Computed values

fluorinated monoclinic HfO2(-111), with 18.3 F per nm², C atom (bonded to 3 H and C; C-C 1.52 Å) of intact adsorbed Hf(NEtMe)4, coverage 0.76 per nm² by r²SCAN on r²SCAN+rVV10 geometries (remark: the surface is metastable, as it has a lower form; a bond of the surface opens) → Q_Bader of C (ground state) 0.00 e, atoms-in-molecules (AIM) charge on C with the core vacancy present and its charge counted -1.13 e, ΔN_Bader of the adsorbate (core-hole state minus ground state, overestimates charge transfer) 0.08
hydroxylated monoclinic ZrO2(-111) with 4.5 bridging OH/nm², reaction O-H* + O-ZrBr3* → (O)2ZrBr2* + HBr (later ligand exchange; following O-H* + ZrBr4 → O-ZrBr3* + HBr; the grafted Zr is bonded to two O and one OH of the surface), 1.33 nm² surface cell by rev-vdW-DF2//r²SCAN+rVV10 (remark: r2SCAN+rVV10 missed its lab check on barriers; may be largely strain; the saddle may be that of another motion) → Ea from an intermediate 1.81 eV, reverse activation energy from an intermediate 1.49 eV, overall kinetic barrier for reaction and desorption (largest cumulative climb between any state and a later one) 2.18 eV
molybdenum thermal ALD on the Mo(111) surface by alternating Mo(C6H6)2 and H2O pulses, doses: 10 Pa for 2 s then 100 Pa for 10 s, with 5 s purges by a mean-field microkinetic model on rev-vdW-DF2 (worse than guessing on published processes) (remark: this model missed its lab check; the model has no sink for the precursor's carbon, so any that stays limits growth; saturation is unsure, as dense layers rebuild the surface; self-limited growth) → net Mo gain per ALD cycle at a substrate temperature of 400 °C 1.6 atoms/nm²
amorphous indium gallium zinc oxide with an atomic ratio of In:Ga:Zn = 4:1:1, O atom (bonded to 2 In, 1 Ga and 1 Zn; 2.83 Å from the defect) at an O vacancy holding one H (charge +1; as H on metal; the missing O was bonded to 3 In; nearest metals In at 2.1 Å, In at 2.2 Å, In at 2.9 Å, In at 3.7 Å and In at 3.7 Å) by r²SCAN (remark: such values missed their lab check; a learned potential made the glass) → nuclear quadrupole coupling constant C_Q of ¹⁷O 2.69 MHz, electric-field-gradient (EFG) asymmetry η 0.48
α-cristobalite SiO2(101) at a single-silanol coverage of 4.9 groups/nm², etch step (*NH)SiF3 + H2O(g) → *NH2 + SiF3(OH)(g) (H2O breaking the last Si-N back bond), 1.63 nm² surface cell by rev-vdW-DF2//r²SCAN+rVV10 (remark: r2SCAN+rVV10 missed its lab check on barriers; the reference surface relaxed to a lower form) → transition-state energy minus the sum of the isolated reactant energies 0.65 eV
ZrCp(NMe2)3 adsorbed on bare β-Ga2O3(010), intact molecule, surface coverage 0.73 nm^-2 by ωB97M-V//r²SCAN+rVV10 (remark: not checked against measurements; the surface is metastable, as it has a lower form; a bond of the surface opens) → ΔE_ads (negative means binding) -5.01 eV
amorphous indium gallium zinc oxide with an atomic ratio of In:Ga:Zn = 2:3:1, O atom (bonded to 1 In and 2 Ga; 2.78 Å from the defect) at an O vacancy holding one H (charge +1; as H on metal; the missing O was bonded to 1 In and 2 Ga; nearest metals Ga at 1.8 Å, In at 2.2 Å, Ga at 2.5 Å, Ga at 3.4 Å and Ga at 3.8 Å) by LAK on r²SCAN geometries (remark: such values missed their lab check; a learned potential made the glass; the sign means little, as η is near 1) → nuclear quadrupole coupling constant C_Q of ¹⁷O 3.80 MHz
P42/nmc tetragonal ZrO2 containing 6.25% tin on the metal sites, Zr30Sn2O64 SQS supercell, one configuration, matched to the polar phase's (111) plane at 0% biaxial strain, own lowest-energy orientation by HSE06 on r²SCAN+rVV10 geometries (remark: the same calculation in r2SCAN+rVV10 missed its lab check) → energy relative to the polar orthorhombic Pca2_1 film 28.8 meV per formula unit
the aqueous cleavage of the Si-O bond of Si(OSiH3)2(OH)-OH (a cluster model of SiO2) by HF2⁻ with NH4⁺, 3 further explicit waters, etchant at 1 mol/L, its parts already together, an alternative to the lowest path found, associative path by PBE0-D3(BJ)/SMD//B3LYP-D4 (remark: this method missed its lab check) → Δ‡G at 25 °C (greatest increase from the reactants or any preceding local minimum) 68.7 kJ/mol
pristine In0.5Ga0.5As (110) facet, surface In atom (bonded to 2 As, and to 2 O of the adsorbate; 0.7 Å below the adsorbate-free surface's top heavy atom) beside intact adsorbed RuO4, at a coverage of 0.69/nm² by PBEsol ΔSCF on r²SCAN+rVV10 geometries (remark: its lab check passed, but had no case like this; the alloy is an ordered stand-in; a bond of the surface opens) → In 3d5/2 core-level shift with respect to the substrate line 0.39 eV
β-silicon nitride [P6_3/m, No. 176], Ta at an interstitial site, spin magnetic moments of 3 and 2 μB in charge states +2 and +1, respectively by DD-r²SCAN → (+1/+2) CTL above the VBM 3.79 eV, (+1/+2) CTL below the CBM 3.16 eV
TiN/Al0.67Sc0.33N/TiN stack in short circuit ((0001)-oriented wurtzite film, Ti-terminated (111) electrodes), 8 cation planes thick, ordered alloy with zigzag chains of the rarer cation, rock-salt TiN strained to fit the film, abrupt single-domain model, polarized from bottom to top, with one added H atom in the top electrode, one per 55 Å², neutral cell, planes counted from the interface that the polarization points away from by r²SCAN+rVV10 (remark: not checked against measurements; the electrode is strained by up to 5.6%) → cation ⟨q_Bader⟩ in cation layer 7 2.22 e, cation ⟨q_Bader⟩ in cation layer 8 1.74 e
pristine TiN (100) facet, surface Ti atom (bonded to 5 N, and to In of the adsorbate; 0.1 Å below the adsorbate-free surface's top heavy atom; one of 2 alike) beside the adsorbed product of the step InMe2* → InMe* + Me* (earlier: InMe3 dissociates at its bond to Me), at a coverage of 0.86/nm² by PBEsol ΔSCF on r²SCAN+rVV10 geometries (remark: its lab check passed, but had no case like this; the program warned about the relaxation's electronic state; its calibration, in a metal, may not carry over; the product may have lower forms) → Ti 2p3/2 core-level binding energy relative to EF (calibrated against one experimental peak) 454.70 eV
calcium fluoride [Fm-3m, No. 225], interstitial F, spin magnetic moments of 0 and 1 μB in charge states +1 and 0, respectively by HSE (remark: the spin is unsure; may be a broken-symmetry spin state; one vibration describes it poorly; such values missed their lab check) → Huang–Rhys factor S for relaxation in charge state +1 from the geometry of charge state 0 49, effective mode energy in charge state +1, one-dimensional +1/0 configuration coordinate 24 meV, Huang–Rhys factor S for relaxation in charge state 0 from the geometry of charge state +1 99, effective mode energy in charge state 0, one-dimensional +1/0 configuration coordinate 25 meV, FWHM at 0 K of the luminescence from electron capture by a centre of charge +1 0.52 eV
amorphous Ga-Zn-O with Ga:Zn = 2:1, O atom (neighbours Ga at 1.83 Å (which has 4 O), Ga at 1.84 Å (4 O), Zn at 2.02 Å (4 O)), sample 7, generated by quenching, no defect introduced, smeared by 1 eV, energy axis anchored to the peak position measured for ZnO by r²SCAN with half a core hole (remark: such values missed their lab check; a learned potential made the glass) → E_onset (O K-edge, σ = 0.25 Mb) 532.84 eV, centroid energy of the O K-edge absorption spectrum between 528 and 548 eV 539.10 eV, oxygen K-shell absorption peak energy Ep (only peak) 536.1 eV
tungsten diselenide, struck Se lattice atom, 2H, PKA with 3 W neighbours, 150 atoms, T = 0 K, r2SCAN+rVV10 lattice, direction [-0.18 -0.82 1 0.12], 50° from the closest bond vector, passing 0.8 Å from the W atom 4.1 Å ahead by r²SCAN molecular dynamics → largest single-atom E_kin excluding the struck atom, following a recoil of 29.7 eV 5.7 eV, largest single-atom E_kin excluding the struck atom, following a recoil of 35.7 eV 7.0 eV, largest single-atom E_kin excluding the struck atom, following a recoil of 42.8 eV 9.9 eV, largest single-atom E_kin excluding the struck atom, following a recoil of 46.9 eV 12.4 eV, largest single-atom E_kin excluding the struck atom, following a recoil of 51.4 eV 15.1 eV
gaseous Ni(OH)(dmamp), name: (1-dimethylamino-2-methyl-2-propoxo)(hydroxo)nickel by binary-encounter-Bethe (BEB) theory on Hartree-Fock orbitals with an ωB97M-V threshold (remark: not checked against measurements; its ionization threshold is unsure) → rate coefficient for ionization by electron impact (Maxwell–Boltzmann distribution, k_BT_e = 2 eV) 3.1e-16 m³/s, rate coefficient for ionization by electron impact (Maxwell–Boltzmann distribution, k_BT_e = 3 eV) 2.9e-15 m³/s, rate coefficient for ionization by electron impact (Maxwell–Boltzmann distribution, k_BT_e = 5 eV) 2.2e-14 m³/s, rate coefficient for ionization by electron impact (Maxwell–Boltzmann distribution, k_BT_e = 10 eV) 1.3e-13 m³/s
bare copper (100) substrate, gain peak (mostly the C-H stretch of CH3 bonded to N) in the infrared difference spectrum (after less before, reacting groups only, field normal to the surface, 20 cm-1 line width) of the step SiMe3(NMe2) → SiMe3* + NMe2*, cell area 1.0 nm² by r²SCAN+rVV10 (remark: such values missed their lab check in r2SCAN+rVV10; the product may have lower forms) → harmonic vibrational wavenumber ν̃ 2970 cm⁻¹
Mn-for-Si substitution at the CSL interface of tetragonal MoSi2(110) and TiN(111) (N-terminated), 1 solute per 0.71 nm², 4:9 surface unit cell match, twist angle 0.1°, TiN strain 0.9% and 0.6% by GGA-PBEsol (remark: the same calculation in r2SCAN missed its lab check; an idealized interface, with no sites tried inside the TiN; the host has moments that may be an artifact; the fracture surfaces are metastable) → ΔW_sep per solute atom (Rice-Wang), solute on the MoSi2 fracture surface, negative for embrittlement 0.02 eV
AlH2* → AlH* + H* step on a θ-CuAl2(101) slab with mixed Al/Cu termination by r²SCAN+rVV10//rev-vdW-DF2 (remark: this method puts whole depositions too far uphill) → reaction energy with each species adsorbed separately -0.33 eV
Ge(100)-2×1 with the dangling bond of every dimer atom saturated by one H, etch step (*Ge)GeI3 → *GeI + GeI2(g) (GeI2 leaving; once the site has reacted with 2 HI), 1.28 nm² surface cell by HSE06-D3(BJ)//r²SCAN+rVV10 (remark: r2SCAN+rVV10 missed its lab check on desorption; may include the relief of strain in an etched pit) → reaction energy E_rxn with the separated products as the final state 1.32 eV, energy required to desorb the volatile reaction product 0.99 eV
zinc blende gallium phosphide [F-43m, No. 216], substitutional Sc impurity at the Ga site, ground-state structure at each charge state q by DD-r²SCAN (remark: not checked against measurements) → principal value of the isotropic elastic dipole tensor, P, for q = 0 (positive = expansive) 6.7 eV
one oxygen atom introduced into the amorphous Ti60Ni40 structure, one cell, lowest-energy site, Ti neighbor distances 2.05, 2.07, 2.08, 2.08, 2.20, 2.22 Å, no zero-point correction by PBEsol on rescaled r²SCAN geometries (remark: not checked against measurements; a learned potential made the glass) → solution energy E_sol at the lowest-energy site (per atom, referenced to triplet O2 gas) -5.71 eV
alpha-gallium nitride, substitutional Fe impurity at the Ga site adjacent to Li at an interstitial site, charge 0, Cs symmetry, atom: the defect's Li, with 3 N, 5 Ga and 1 Fe as neighbours by r²SCAN → highest single-atom vibrational wavenumber with all other atoms frozen 678 cm⁻¹, Einstein-oscillator wavenumber ν̃_E for one atom vibrating along its second-stiffest axis in an otherwise rigid lattice 536 cm⁻¹, Einstein wavenumber along the softest principal axis (all other atoms fixed) 459 cm⁻¹
SiH3SiH2 adsorbed on Si-terminated tetragonal MoSi2(112) precovered with 3.6 (Cp) per nm², surface cell area 1.65 nm² by optB88-vdW//rev-vdW-DF2 (remark: the same calculation in rev-vdW-DF2 missed its lab check on clean surfaces; the search may have missed a lower arrangement of the layer; the clean surface's cell may differ in width) → change in adsorbate binding energy from the clean surface (positive = weakened, negative = strengthened) 0.97 eV
Ru(chd)(CO)3* → Ru(cyclo[CH2CHCHCHCHCH])(CO)3* + H* step on Ru(10-15) with 5.9 CO per 100 Å² preadsorbed, 1.69 nm² cell, chd: 1,3-cyclohexadiene by optB88-vdW//rev-vdW-DF2 (remark: the same calculation in rev-vdW-DF2 missed its lab check on clean surfaces' barriers; the barrier may be far too high, as the path may not begin at the reactant's lowest pose; any barrier to entering the layer is left out) → ETS − E(gas-phase reactant) -2.10 eV
(01-12)-oriented InF3 surface, ligand transfer F* + HCOOH → HCOO* + HF, which hands HCOO to a top In atom (originally bonded to 6 F), 1.17 nm² surface cell by r²SCAN+rVV10 (remark: this method missed its lab check on barriers; a lower path may exist; the barrier may be largely the molecule's release from another site) → intrinsic barrier from the adsorbed state 1.00 eV, relative energy of the transition state, with the separated reactants as zero -0.19 eV, transition-state energy relative to the adsorbed products 0.26 eV
(La, Li) co-doped BaZrO3 perovskite (1 La and 1 Li on Ba sites per 8 f.u.), lowest-energy configuration found, zero stress, space group Pm by r²SCAN+rVV10 (remark: not checked against measurements) → Li-site ECoN 2.9, largest Li displacement magnitude u_max from ideal positions 1.14 Å, average length of the bonds to lanthanum 2.691 Å, minimum first-shell bond length R_min of La 2.576 Å, La-site ECoN 9.2, largest La displacement magnitude u_max from ideal positions 0.11 Å
dissociation step *CNH2 → *NH2 + *C on the Al-terminated (100) facet of NiAl by rev-vdW-DF2 (remark: not checked against measurements) → reaction energy with each species adsorbed separately -2.08 eV
AlCl3* + NiCl2* → AlCl4* + NiCl* on Ni2Al3(10-11) (Al termination) by harmonic transition-state theory on r²SCAN+rVV10//rev-vdW-DF2 (remark: the same calculation in rev-vdW-DF2 missed its lab check on barriers) → log10 k_fwd (s⁻¹ per site, unit coverages) at 200 °C -0.8, log10 k_fwd (s⁻¹ per site, unit coverages) at 300 °C 1.5, log10 k_fwd (s⁻¹ per site, unit coverages) at 400 °C 3.1, log10 of the reverse rate coefficient in s⁻¹ per surface site at 300 °C, for unit coverages of the reacting species 7.0
amorphous Ga-Zn oxide (Ga:Zn = 1:2), Ga atom (bonded to 4 O at 1.81 to 1.87 Å) (the lower in coupling of 2 such), defect-free, quenched sample 5 by LAK on r²SCAN geometries (remark: such values missed their lab check; a learned potential made the glass) → ⁷¹Ga quadrupole coupling C_Q (eQV_zz/h) -11.5 MHz
non-crystalline Si2N2O with functional groups at areal densities of 1.7 nm⁻² (NH2), 3.4 nm⁻² (OH) and 3.4 nm⁻² (NH), etch step (*NH)(*O)SiF2 + HF(g) + NH3(g) → (*NH)SiF3 + *OH + NH3(g) (HF breaking the Si-O back bond, with NH3 as the proton's relay; once the site has reacted with 1 HF), reacting Si with initial Si–F 1.58, 1.60 Å, Si–O 1.62 Å and Si–N 1.68 Å, 1.62 Å bond cleaved, 1.18 nm² supercell by HSE06-D3(BJ)//r²SCAN+rVV10 (remark: not checked against measurements; a better way to the gas may need less; its edge-sharing tetrahedra may be unusually reactive; one patch of a glass that a learned potential made; one site of one small amorphous model; the surface is metastable, as it has a lower form) → energy required to desorb the volatile reaction product 0.22 eV